Q: What does PBEsol give for Ga2In4As2PSb3 [C2]?
A: The mixing energy relative to In4Ga2P3Sb3 and In4Ga2As3Sb3 in the C2 structure is -1.093 meV per atom.